{"compound": "δ-HfN", "system": "(001) slab, 4.5 Å slab", "method": "DFT-r2SCAN", "density of states within about 0.2 eV of the Fermi level [states/eV per atom]": 0.425}
{"compound": "NbSc", "space_group": "P-6m2", "system": "(11-20) slab, 4.6 Å slab", "method": "PBEsol+SOC", "density of states within about 0.2 eV of the Fermi level [states/eV per atom]": 1.634}